Computed values

PBEsol predicts that low-temperature LaIr2Si2 has a crystal density of 11.16 g/cm³ and a N(E_F) of 0.42 per eV per atom.
r2SCAN+rVV10 predicts that DyBiTe (P4/nmm) has a crystal density of 9.46 g/cm³, a signed distance to the hull of all other phases (positive above) of -19 meV/atom and a N(E_F) of 0.12 per eV per atom.
r²SCAN predicts that Ni4P8N (P1) (without spin polarization) has a crystal density of 4.75 g/cm³, an E_coh per atom of 4.13 eV atom⁻¹ and a N(E_F) of 0.252 per eV per atom.
r²SCAN predicts that LaCuS2 (P21/c) has a crystal density of 5.33 g/cm³, a signed distance to the hull of all other phases (positive above) of 12 meV/atom and an E_coh per atom of 5.13 eV atom⁻¹. Measurements on LaCuS2 (P21/c) find a density of 5.3 g/cm³ (monoclinic, single crystal, X-ray density).
r²SCAN gives MgGa2SnN4 (Pmn21) a crystal density of 5.59 g/cm³, a signed distance to the hull of all other phases (positive above) of 21 meV/atom and an E_coh per atom of 4.28 eV atom⁻¹.
r2SCAN+rVV10 gives Ca2HfO4 (Pbam) a crystal density of 5.91 g/cm³, a signed distance to the hull of all other phases (positive above) of 4 meV/atom and an E_coh per atom of 6.81 eV atom⁻¹.
r²SCAN predicts that AgMgGaSe3 (Cm) has a crystal density of 4.78 g/cm³, a signed distance to the hull of all other phases (positive above) of 29 meV/atom and an E_coh per atom of 3.32 eV atom⁻¹.
PBEsol gives Pb7Zr8GeO24 (P1) a crystal density of 7.69 g/cm³ and a signed distance to the hull of all other phases (positive above) of 63 meV/atom.